First-principles data

We ran r²SCAN-D4//ωB97X-D3(BJ) on the process C₂HF₅(g) + e⁻ → C₂F₅(g) + H⁺(g) + 2e⁻ (parent molecule: pentafluoroethane) and found that its reaction threshold energy from thermochemistry at 0 K is 17.73 eV.
When GaCuZr in P6₃/mmc (cell and coordinates from the r²SCAN meta-GGA) is calculated with r²SCAN + Boltzmann transport with a constant mean free path (remark: not checked against measurements; the lattice has imaginary phonons at 295 K in one or more functionals), the relative resistivity change in a transverse magnetic field (orbital effect, averaged over three axes, B times mean free path of 100 T nm) is 1.8 %, the relative resistivity change in a transverse magnetic field (orbital effect, averaged over three axes, B times mean free path of 1000 T nm) is 36 %, the longitudinal orbital magnetoresistance Δρ/ρ at Bℓ = 100 T nm, averaged over three axes is 1.1 % and the longitudinal orbital magnetoresistance Δρ/ρ at Bℓ = 1000 T nm, averaged over three axes is 18 %.
When one Al atom on free-standing monolayer 1H-TaS2 with O in place of one S of the upper face is calculated with RPBE on rev-vdW-DF2 geometries (remark: the same calculation in r2SCAN+rVV10 missed its lab check), the binding energy at the global-minimum site with respect to the free atom, positive if bound is 3.05 eV, the ETS (through-sheet penetration, free atom = 0) is -0.36 eV, the relative energy of the deepest site (zero: adatom on pristine sheet) is -0.14 eV and the energy relative to an adatom on the pristine sheet at the transition state for passing through is 2.54 eV.
We ran PBE0-D3(BJ)//ωB97X-D3(BJ) on the gas-phase ion-pair formation e⁻ + Ta(NMe2)4 → Ta(NMe2)3⁺ + NMe2⁻ + e⁻ (remark: not checked against measurements) and found that its reaction threshold energy from thermochemistry at 0 K is 8.01 eV.
We ran HSE06 + Boltzmann transport with a constant mean free path on L12 Rh₃Hf (cell and coordinates from the r²SCAN meta-GGA) (remark: not checked against measurements) and found that its relative resistivity change in a transverse magnetic field (orbital effect, averaged over three axes, B times mean free path of 100 T nm) is 0.31 %, its relative resistivity change in a transverse magnetic field (orbital effect, averaged over three axes, B times mean free path of 1000 T nm) is 17 %, its longitudinal orbital magnetoresistance Δρ/ρ at Bℓ = 100 T nm, averaged over three axes is 0.14 % and its longitudinal orbital magnetoresistance Δρ/ρ at Bℓ = 1000 T nm, averaged over three axes is 3.6 %.
We ran rev-vdW-DF2 on CH₃C on CoSi₂(110) with mixed Co/Si termination (A = 1.21 nm²) (remark: not checked against measurements; the surface itself rearranges; a forced packing, past saturation) and found that its mean energy of formation per adsorbate from CH₄(g) and H₂(g) at 10.7 per nm² is 2.58 eV.
When gaseous PbI3 (name: lead triiodide) is calculated with B2GP-PLYP-D3(BJ)//ωB97X-D3(BJ) (remark: not checked against measurements), the IP_vert is 8.37 eV, the first adiabatic ionization energy (cation relaxes to a rearranged structure) is 7.72 eV and the AEA is 4.26 eV.
When the reaction SiHCl* → Si* + HCl(g) (elimination from an adsorbed fragment; the group's Cl leaves with one of its own H atoms) bridging neighbouring atoms of two dimers in one row (Ge and Ge) on otherwise H-covered Si(001)-2×1, with its top layer of Ge (2.36 nm² cell) is calculated with rev-vdW-DF2//r²SCAN+rVV10 (remark: not checked against measurements), the E_rxn to fully separated products is 1.83 eV, the reaction energy, final state = products on the surface before desorption is 1.66 eV and the desorption energy of the volatile product is 0.17 eV.
We ran DFT (r2SCAN) on Ti on Zn's site in zinc-blende ZnSe in F-43m (remark: the spin is unsure) and found that its number of singly occupied orbitals in the +2 charge state is 0.0, its number of singly occupied orbitals in the +1 charge state is 1, its number of singly occupied orbitals in the 0 charge state is 2, its Ti local moment for q = +1 (PAW sphere) is 0.92 μB and its Ti local moment for q = 0 (PAW sphere) is 1.61 μB.
When gaseous CoO(OH)2⁻ (anion of: dihydroxooxocobalt) is calculated with ωB97M-V//ωB97X-D3(BJ), the spin multiplicity of the ground state is 5.
When Sn-doped tetragonal HfO₂ (P42/nmc) with 6.25% of the cation sites substituted (stress-free, Hf₃₀Sn₂O₆₄ SQS supercell, one configuration) is calculated with DFT (LDA) (remark: the same calculation in r2SCAN+rVV10 missed its lab check), the ΔE relative to the polar Pca2_1 phase is 63.0 meV per formula unit.
When an anatase-type TiO₂–GeO₂ superlattice with (001) stacking (period of 3 + 1 cation planes, relaxed to zero stress, P-4m2 symmetry, axes a ≤ b referred to the ideal anatase cell) is calculated with PBEsol on r²SCAN+rVV10 geometries (remark: not checked against measurements), the average oxygen Born charge along a is -2.91 e, the average Z*bb(O) is -2.91 e and the average c-axis Born charge of oxygen is -2.58 e.
When the C–Sn complex (Cᵢ–Sn_{Si}) in c-silicon (charge +1, spin 1/2, about Cs symmetry, nucleus: Si with 1 C at 1.82 Å and 3 Si at 2.34 to 2.40 Å, 1.82 Å from the atom with the most spin) is calculated with PBEsol on HSE06 geometries (remark: sensitive to the k-mesh; rough, as it's sensitive to the k-mesh; the isotropic part lacks core polarization), the Fermi-contact hyperfine coupling a for silicon-29 is 7.14 MHz and the anisotropic HF interaction constant b for ²⁹Si (defined by A∥ = a + 2b) is -1.95 MHz.
When the decomposition of surface-bound HCHO to surface-bound HCO and H on Ir(111) with 13.6 coadsorbed F atoms per nm² (A = 1.03 nm²) is calculated with RPBE//rev-vdW-DF2, the reaction barrier measured from the adsorbed reactant is 0.76 eV and the reverse activation barrier from the separately adsorbed products is 0.85 eV.
We ran transition-state theory on r²SCAN-D4//ωB97M-V on the gas-phase reaction TaH5 + NH3 → TaH4(NH2) + H2 (remark: not checked against measurements; the reactants first form a complex; the barrier from the reactants' complex may be much higher) and found that its log10 of the reaction frequency per molecule (s⁻¹) in 100 Pa of co-reactant at 400 °C is 6.8.
When an O atom (bonded to C and Si) of intact adsorbed Si(nPr)(OMe)3 on bare Cu(111) (coverage 0.67 per nm²) is calculated with r²SCAN on r²SCAN+rVV10 geometries, the Q_Bader of O (ground state) is -1.39 e, the Bader charge on core-ionised O, counting the hole's positive charge is -0.79 e and the core-hole-induced increase in the adsorbate's Bader electron count (overestimates CT) is 0.29.
We ran HSE06 on r²SCAN+rVV10 geometries on zinc- and silicon-codoped wurtzite AlN, with 8.33% and 8.33% of cation sites occupied, respectively ((0001) film under +3% biaxial strain, one quasirandom Al₄₀Zn₄Si₄N₄₈ supercell, lowest of the unconstrained polarization-reversal paths found, 48 f.u. reversed) (remark: not checked against measurements) and found that its transition-state energy for polarization switching, relative to the initial polar state is 75.3 meV per formula unit.
We ran a collision-limit estimate on PBE0-D3(BJ) on the gas-phase reaction TaF5(CO) → TaF5 + CO (remark: not checked against measurements; at the collision or kT/h limit) and found that its upper bound on log10(k∞/s⁻¹) at 200 °C is 13.0.
When SiClI₃ adsorbed on the Co/Si-terminated CoSi(100) surface is calculated with rev-vdW-DF2 (remark: this method missed its lab check on binding energies; an adsorbate has partly split), the G_ads (harmonic), 10 Pa, 200 °C is -1.56 eV, the G_ads (harmonic), 10 Pa, 300 °C is -1.29 eV and the G_ads (harmonic), 10 Pa, 400 °C is -1.02 eV.
We ran B2GP-PLYP-D3(BJ)//ωB97X-D3(BJ) on the gas-phase ion-pair formation e⁻ + Me2O → OCH3⁺ (rearranged) + CH3⁻ + e⁻ (parent molecule: dimethyl ether) (remark: not checked against measurements) and found that its reaction threshold energy from thermochemistry at 0 K is 10.66 eV.
We ran DFT (r2SCAN) on an In atom (bonded to 6 O; 3.94 Å from the defect) at an O vacancy (charge 0; the missing O was bonded to 3 In and 1 Zn; nearest metals In at 1.5 Å, Zn at 1.8 Å, In at 2.3 Å, In at 2.9 Å and Zn at 3.3 Å) in amorphous In-Ga-Zn oxide (In:Ga:Zn = 5:1:6) (remark: such values missed their lab check, which had only other elements; a learned potential made the glass) and found that its indium-115 quadrupolar coupling C_Q is -90 MHz and its quadrupolar asymmetry parameter ηQ is 0.20.
We ran G0W0 from r²SCAN + r²SCAN relaxation energies on an interstitial Ni atom in tetragonal zirconia (remark: a lower state may be missing; less sure for a partly filled d or f shell; an unsure finite-size correction; a charge may not be stable; the host's gap may be too narrow; not converged with the cell's size; not checked against measurements) and found that its E(+4/+3) - E_VBM is 1.70 eV.
We ran rev-vdW-DF2 on SiFI2 adsorbed on Si-terminated MnP-type RhSi(011) (axes b < a < c) (remark: this method missed its lab check; some starts fell apart, so it may be short-lived) and found that its formation energy ΔEf with respect to gaseous HF, SiH₄, HI and H₂ is -4.23 eV.
We ran DFT (PBEsol) on the polar Pca2₁ phase of ZrO₂ with 6.25 cat.% Ta and N on 3.12% of anion sites (stress-free, Zr₃₀Ta₂O₆₂N₂ SQS supercell, one configuration) and found that its εr^S (static, mean) is 27.1, its clamped static relative permittivity along a (long axis) is 22.9, its εb at fixed strain (static) is 29.5 and its static dielectric constant parallel to the polarization axis c at constant strain is 28.9.